First-principles data

Calculations on Cs$_2$BeSiO$_4$ in Cmc2$_1$ (temperature: 300) with Boltzmann equation in PET-MAD, on a structure that the potential relaxed and DFT didn't yield a direction-averaged lattice thermal conductivity at 300 K from the phonon BTE with a machine-learning interatomic potential of 2.94 W/m·K, a BTE-calculated κ$_{latt}$ in the direction of easiest heat flow at 300 K (ML interatomic potential) of 5.18 W/m·K, a lowest principal lattice thermal conductivity (LTC) at 300 K from a phonon BTE calculation with a machine learning potential (MLP) of 0.65 W/m·K, a ratio of maximum to minimum directional lattice thermal conductivity at 300 K from the Boltzmann transport equation with a machine learning interatomic potential of 7.99, a MLIP-BTE average κ$_{lat}$ at 300 K with no isotope scattering of 2.95 W/m·K and an average phonon broadening relative to mode frequency at 300 K from the BTE with a machine-learning force field of 2.5 %. With Boltzmann equation in PET-MAD, on a structure that the potential relaxed and DFT didn't, we obtain for LaYSeS$_2$ in Cmc2$_1$ (temperature: 300) a direction-averaged lattice thermal conductivity at 300 K from the phonon BTE with a machine-learning interatomic potential of 2.75 W/m·K, a BTE-calculated κ$_{latt}$ in the direction of easiest heat flow at 300 K (ML interatomic potential) of 3.48 W/m·K, a lowest principal lattice thermal conductivity (LTC) at 300 K from a phonon BTE calculation with a machine learning potential (MLP) of 2.38 W/m·K, a ratio of maximum to minimum directional lattice thermal conductivity at 300 K from the Boltzmann transport equation with a machine learning interatomic potential of 1.46, a MLIP-BTE average κ$_{lat}$ at 300 K with no isotope scattering of 2.79 W/m·K and an average phonon broadening relative to mode frequency at 300 K from the BTE with a machine-learning force field of 1.5 %. With Boltzmann equation in PET-MAD (on a structure that the potential relaxed and DFT didn't), we obtain for AcBr$_3$ in P6$_3$/m (temperature: 300) a direction-averaged lattice thermal conductivity at 300 K from the phonon BTE with a machine-learning interatomic potential of 1.00 W/m·K, a BTE-calculated κ$_{latt}$ in the direction of easiest heat flow at 300 K (ML interatomic potential) of 1.50 W/m·K, a lowest principal lattice thermal conductivity (LTC) at 300 K from a phonon BTE calculation with a machine learning potential (MLP) of 0.70 W/m·K, a ratio of maximum to minimum directional lattice thermal conductivity at 300 K from the Boltzmann transport equation with a machine learning interatomic potential of 2.04, a MLIP-BTE average κ$_{lat}$ at 300 K with no isotope scattering of 1.00 W/m·K and an average phonon broadening relative to mode frequency at 300 K from the BTE with a machine-learning force field of 3.7 %. Calculations on BaAl$_2$Te$_4$ in P4/nbm (temperature: 300) with Boltzmann equation in PET-MAD (on a structure that the potential relaxed and DFT didn't) yield a direction-averaged lattice thermal conductivity at 300 K from the phonon BTE with a machine-learning interatomic potential of 1.70 W/m·K, a BTE-calculated κ$_{latt}$ in the direction of easiest heat flow at 300 K (ML interatomic potential) of 2.70 W/m·K, a lowest principal lattice thermal conductivity (LTC) at 300 K from a phonon BTE calculation with a machine learning potential (MLP) of 1.30 W/m·K, a ratio of maximum to minimum directional lattice thermal conductivity at 300 K from the Boltzmann transport equation with a machine learning interatomic potential of 2.15, a MLIP-BTE average κ$_{lat}$ at 300 K with no isotope scattering of 1.80 W/m·K and an average phonon broadening relative to mode frequency at 300 K from the BTE with a machine-learning force field of 1.3 %. With Boltzmann equation in PET-MAD, on a structure that the potential relaxed and DFT didn't, we obtain for K2Tl2Al3F13 in P21/m (temperature: 300) a direction-averaged lattice thermal conductivity at 300 K from the phonon BTE with a machine-learning interatomic potential of 1.02 W/m·K, a BTE-calculated κ$_{latt}$ in the direction of easiest heat flow at 300 K (ML interatomic potential) of 2.22 W/m·K, a lowest principal lattice thermal conductivity (LTC) at 300 K from a phonon BTE calculation with a machine learning potential (MLP) of 0.29 W/m·K, a ratio of maximum to minimum directional lattice thermal conductivity at 300 K from the Boltzmann transport equation with a machine learning interatomic potential of 7.53, a MLIP-BTE average κ$_{lat}$ at 300 K with no isotope scattering of 1.02 W/m·K and an average phonon broadening relative to mode frequency at 300 K from the BTE with a machine-learning force field of 7.0 %.